First-principles data

At the Boltzmann equation in r2SCAN level, ferroelectric LiNbO3 in R3c shows an off-diagonal share of the lattice thermal conductivity at 300 K from r2SCAN Boltzmann transport of 10.31 %, a highest-to-lowest directional ratio of lattice thermal conductivity κl at 300 K obtained by solving the BTE with r2SCAN force constants of 1.36, a smallest eigenvalue of the κL tensor at 300 K (r2SCAN-BTE) of 4.08 W/(m·K), an average phonon linewidth-to-frequency ratio at 300 K from the Boltzmann transport equation with r2SCAN of 3.03 % and a mean phonon thermal conductivity at 300 K calculated with the r2SCAN functional of 4.56 W/(m·K). Experimentally, it has a thermal conductivity of 4.6 W/(m K).
At the Boltzmann equation in r2SCAN level, zinc telluride shows an off-diagonal share of the lattice thermal conductivity at 300 K from r2SCAN Boltzmann transport of 0.66 %, a highest-to-lowest directional ratio of lattice thermal conductivity κl at 300 K obtained by solving the BTE with r2SCAN force constants of 1.00, a smallest eigenvalue of the κL tensor at 300 K (r2SCAN-BTE) of 19.07 W/(m·K), an average phonon linewidth-to-frequency ratio at 300 K from the Boltzmann transport equation with r2SCAN of 1.01 % and a mean phonon thermal conductivity at 300 K calculated with the r2SCAN functional of 19.1 W/(m·K). Experiment gives ZnTe (F-43m) a thermal conductivity of 0.18 W/(cm K), or 18 W/(m K) (300 K, lattice part).
According to Boltzmann equation in r2SCAN, Ca2Zr7O16 in R-3 has an off-diagonal share of the lattice thermal conductivity at 300 K from r2SCAN Boltzmann transport of 16.53 %, a highest-to-lowest directional ratio of lattice thermal conductivity κl at 300 K obtained by solving the BTE with r2SCAN force constants of 1.04, a smallest eigenvalue of the κL tensor at 300 K (r2SCAN-BTE) of 4.53 W/(m·K), an average phonon linewidth-to-frequency ratio at 300 K from the Boltzmann transport equation with r2SCAN of 2.81 %, an isotropic average of the lattice thermal conductivity tensor at 300 K (Boltzmann transport, r2SCAN meta-GGA) of 4.65 W/(m·K) and a mean phonon thermal conductivity κph at 300 K and 20 nm grain size calculated with the r2SCAN functional of 2.37 W/(m·K).
At the Boltzmann equation in r2SCAN level, tetragonal Mg2HgZnS4 in I-42m shows an off-diagonal share of the lattice thermal conductivity at 300 K from r2SCAN Boltzmann transport of 3.83 %, a highest-to-lowest directional ratio of lattice thermal conductivity κl at 300 K obtained by solving the BTE with r2SCAN force constants of 1.48, a smallest eigenvalue of the κL tensor at 300 K (r2SCAN-BTE) of 2.94 W/(m·K), an average phonon linewidth-to-frequency ratio at 300 K from the Boltzmann transport equation with r2SCAN of 1.99 % and a mean phonon thermal conductivity at 300 K calculated with the r2SCAN functional of 3.89 W/(m·K).
According to Boltzmann equation in r2SCAN+rVV10, rhombohedral ZnGaPS in R3m has an off-diagonal share of the lattice thermal conductivity at 300 K from r2SCAN Boltzmann transport of 0.31 %, a highest-to-lowest directional ratio of lattice thermal conductivity κl at 300 K obtained by solving the BTE with r2SCAN force constants of 1.07, a smallest eigenvalue of the κL tensor at 300 K (r2SCAN-BTE) of 33.13 W/(m·K), an average phonon linewidth-to-frequency ratio at 300 K from the Boltzmann transport equation with r2SCAN of 1.16 % and an isotropic average of the lattice thermal conductivity tensor at 300 K (Boltzmann transport, r2SCAN meta-GGA) of 33.91 W/(m·K).
According to Boltzmann equation in r2SCAN+rVV10, RbSn3As3 in Pnma has an off-diagonal share of the lattice thermal conductivity at 300 K from r2SCAN Boltzmann transport of 5.51 %, a lattice thermal conductivity anisotropy κ_max/κ_min at 300 K (dispersion-corrected r2SCAN) of 7.81, a lowest directional κL at 300 K (r2SCAN+vdW) of 0.45 W/(m·K), a mean fractional phonon linewidth ⟨Γ/ω⟩ at T = 300 K from vdW-corrected r²SCAN of 1.1 % and an isotropic average of the lattice thermal conductivity tensor at 300 K (Boltzmann transport, r2SCAN meta-GGA) of 1.61 W/(m·K).
At the Boltzmann equation in r2SCAN level, orthorhombic CuSbS in Pnma shows an off-diagonal share of the lattice thermal conductivity at 300 K from r2SCAN Boltzmann transport of 1.94 % and an average phonon linewidth-to-frequency ratio at 300 K from the Boltzmann transport equation with r2SCAN of 2.63 %.
At the Boltzmann equation in r2SCAN level, SrLaNiRuO6 in Pc shows an off-diagonal share of the lattice thermal conductivity at 300 K from r2SCAN Boltzmann transport of 10.08 % and an average phonon linewidth-to-frequency ratio at 300 K from the Boltzmann transport equation with r2SCAN of 2.46 %.
At the Boltzmann equation in r2SCAN+rVV10 level, HgGa4As4Se in R3m shows an off-diagonal share of the lattice thermal conductivity at 300 K from r2SCAN Boltzmann transport of 4.23 %, a highest-to-lowest directional ratio of lattice thermal conductivity κl at 300 K obtained by solving the BTE with r2SCAN force constants of 5.64, a smallest eigenvalue of the κL tensor at 300 K (r2SCAN-BTE) of 0.91 W/(m·K), an average phonon linewidth-to-frequency ratio at 300 K from the Boltzmann transport equation with r2SCAN of 3.67 % and an average lattice thermal conductivity at 300 K (r2SCAN+rVV10) of 3.71 W/(m·K).
At the Boltzmann equation in r2SCAN+rVV10 level, orthorhombic ScInS3 in Cmc2_1 shows an off-diagonal share of the lattice thermal conductivity at 300 K from r2SCAN Boltzmann transport of 2.39 %, a highest-to-lowest directional ratio of lattice thermal conductivity κl at 300 K obtained by solving the BTE with r2SCAN force constants of 5.67, a smallest eigenvalue of the κL tensor at 300 K (r2SCAN-BTE) of 1.36 W/(m·K), an average phonon linewidth-to-frequency ratio at 300 K from the Boltzmann transport equation with r2SCAN of 1.81 % and an isotropic average of the lattice thermal conductivity tensor at 300 K (Boltzmann transport, r2SCAN meta-GGA) of 4.91 W/(m·K).
At the Boltzmann equation in r2SCAN level, rock-salt ScN in Fm-3m shows an off-diagonal share of the lattice thermal conductivity at 300 K from r2SCAN Boltzmann transport of 0.46 %, a highest-to-lowest directional ratio of lattice thermal conductivity κl at 300 K obtained by solving the BTE with r2SCAN force constants of 1.00, a smallest eigenvalue of the κL tensor at 300 K (r2SCAN-BTE) of 39.35 W/(m·K), an average phonon linewidth-to-frequency ratio at 300 K from the Boltzmann transport equation with r2SCAN of 1.26 % and an isotropic average of the lattice thermal conductivity tensor at 300 K (Boltzmann transport, r2SCAN meta-GGA) of 39.35 W/(m·K). Experiment gives it a thermal conductivity of 27.9 W/(m K) (cubic).
According to Boltzmann equation in r2SCAN, Cu2ZnSiTe2S2 in C2 has an off-diagonal share of the lattice thermal conductivity at 300 K from r2SCAN Boltzmann transport of 1.32 %, a highest-to-lowest directional ratio of lattice thermal conductivity κl at 300 K obtained by solving the BTE with r2SCAN force constants of 1.05, a smallest eigenvalue of the κL tensor at 300 K (r2SCAN-BTE) of 5.79 W/(m·K), an average phonon linewidth-to-frequency ratio at 300 K from the Boltzmann transport equation with r2SCAN of 2.41 % and an isotropic average of the lattice thermal conductivity tensor at 300 K (Boltzmann transport, r2SCAN meta-GGA) of 5.93 W/(m·K).
At the Boltzmann equation in r2SCAN level, Be2GeSiAs4 in I-4 shows an off-diagonal share of the lattice thermal conductivity at 300 K from r2SCAN Boltzmann transport of 0.08 %, a highest-to-lowest directional ratio of lattice thermal conductivity κl at 300 K obtained by solving the BTE with r2SCAN force constants of 1.05, a smallest eigenvalue of the κL tensor at 300 K (r2SCAN-BTE) of 56.18 W/(m·K), an average phonon linewidth-to-frequency ratio at 300 K from the Boltzmann transport equation with r2SCAN of 0.27 % and an isotropic average of the lattice thermal conductivity tensor at 300 K (Boltzmann transport, r2SCAN meta-GGA) of 58.17 W/(m·K).
At the Boltzmann equation in r2SCAN level, tetragonal CdZnS2 in P-4m2 shows an off-diagonal share of the lattice thermal conductivity at 300 K from r2SCAN Boltzmann transport of 0.43 %, a highest-to-lowest directional ratio of lattice thermal conductivity κl at 300 K obtained by solving the BTE with r2SCAN force constants of 1.08, a smallest eigenvalue of the κL tensor at 300 K (r2SCAN-BTE) of 13.32 W/(m·K), a mean phonon Γ/ω (r2SCAN, 300 K) of 1.1 % and an isotropic average of the lattice thermal conductivity tensor at 300 K (Boltzmann transport, r2SCAN meta-GGA) of 14.03 W/(m·K).
According to Boltzmann equation in r2SCAN, CsZnAuSe2 in Cmme has an off-diagonal share of the lattice thermal conductivity at 300 K from r2SCAN Boltzmann transport of 9.73 %, a highest-to-lowest directional ratio of lattice thermal conductivity κl at 300 K obtained by solving the BTE with r2SCAN force constants of 2.61, a smallest eigenvalue of the κL tensor at 300 K (r2SCAN-BTE) of 0.35 W/(m·K), an average phonon linewidth-to-frequency ratio at 300 K from the Boltzmann transport equation with r2SCAN of 3.05 % and an isotropic average of the lattice thermal conductivity tensor at 300 K (Boltzmann transport, r2SCAN meta-GGA) of 0.72 W/(m·K).
At the Boltzmann equation in r2SCAN level, monoclinic ZnBe2Te3 in Cc shows an off-diagonal share of the lattice thermal conductivity at 300 K from r2SCAN Boltzmann transport of 0.58 %, a highest-to-lowest directional ratio of lattice thermal conductivity κl at 300 K obtained by solving the BTE with r2SCAN force constants of 1.16, a smallest eigenvalue of the κL tensor at 300 K (r2SCAN-BTE) of 16.06 W/(m·K), an average phonon linewidth-to-frequency ratio at 300 K from the Boltzmann transport equation with r2SCAN of 0.53 % and an isotropic average of the lattice thermal conductivity tensor at 300 K (Boltzmann transport, r2SCAN meta-GGA) of 17.47 W/(m·K).